Crystal & Space group & System & Functional & Remark & Density of states within about 0.2 eV of the Fermi level [states/eV per atom] \\
\hline
LaIrAl$_{3}$ & - & thin film exposing the (100) face, thickness of about 9 Å, with substitution of the outermost Al by Ge & DFT (PBEsol) & doubtful & 0.652 \\
Ta$_{2}$RuN$_{3}$ & P$\bar{6}$2m, No. 189 & (10$\bar{1}$0)-oriented surface, film thickness 17.7 Å & mBEEF & - & 0.455 \\
WPt$_{2}$Cu & P4/mmm, No. 123 & (110)-oriented surface, film thickness 5.9 Å & DFT-LDA & - & 0.586 \\
Sc2SiS & R-3m & (11-20) surface, 9.2 Å film & r²SCAN+rVV10 & - & 0.580 \\
CrIr & P4/mmm, No. 123 & (101)-oriented surface, film thickness 4.3 Å & HISS & - & 0.663 \\
YB & Cmcm, No. 63 & (100)-oriented surface, film thickness 8.8 Å & r²SCAN+D3(BJ) & - & 0.624 \\
Pt$_{6}$Ge$_{3}$Si & Amm2, No. 38 & - & BEEF-vdW & - & 0.401 \\
Ba$_{3}$Au & R$\bar{3}$m, No. 166 & (11$\bar{2}$0)-oriented surface, film thickness 11.5 Å & DFT (PBEsol) & - & 1.263 \\
BaAu$_{2}$InSn & P4/nmm, No. 129 & (110)-oriented surface, film thickness 9.8 Å & r2SCAN meta-GGA & - & 0.431 \\
Hf$_{2}$TiTe$_{6}$ & R$\bar{3}$, No. 148 & - & r²SCAN+D3(BJ)-ATM+SOC & - & 0.358 \\
Ba$_{2}$AuO$_{4}$ & I4/mmm, No. 139 & - & HSE12s & - & 0.051 \\
Y3RhIn2Al3 & P-62m & (10-10) surface, 12.3 Å film & r²SCAN+SOC & - & 0.716 \\